Computed values

| Compound | Symmetry | System | Functional | Result | expt. |
|---|---|---|---|---|---|
| C6H10N2O4 | Ibam | pressure: 1.5 GPa | HSE06+D3(BJ) | lowest optical phonon frequency at Γ (imaginary shown as negative) 73.24 cm⁻¹ | - |
| YGaSnSi (yttrium gallium tin silicide) | P4/mmm | ε_biax = +2% in the (110) plane | HSE06 | DOS near EF (about ±0.2 eV) 0.318 states/eV per atom; strain energy Es 8.493 meV per atom; direction-averaged in-plane stress σip (positive for tension) 3.092 GPa | - |
| Nb-Ag compound Nb2Ag | Fmmm | - | r2SCAN+rVV10 | DOS near EF (about ±0.2 eV) 0.663 states/eV per atom; Fermi velocity averaged over the Fermi surface 4.623 10⁵ m/s | - |
| Rb3Nb2S11 (rubidium niobium sulfide) | C2/c | - | DSH | theoretical energy gap 3.16 eV | - |
| MgSnHfO4 (magnesium tin hafnium oxide) | Imma | - | r²SCAN | V/N 13.9 Å3/atom | - |
| Sn2PtTe6 (tin platinum telluride) | P-3m1 | - | vdW-DF-C09 | V/N 28.7 Å3/atom | - |
| SiO2 | Ama2 | pressure: 4 GPa | r²SCAN | theoretical energy gap 6.78 eV | SiO2 (amorphous, fused silica) at ambient pressure: band gap 9.0 eV (298 K) |
| chalcopyrite MgSiP2 | - | - | LAK | reciprocal of the direction-averaged inverse hole effective mass 0.406 m_e | - |